We ran DFT (r2SCAN) on ZrHf2O6 in Pmn21, no. 31 and found that its crystallographic density D_x is 8.94 g cm⁻³, its energy relative to the most stable decomposition products is 36 meV per atom and its atomisation energy per atom is 7.69 eV per atom.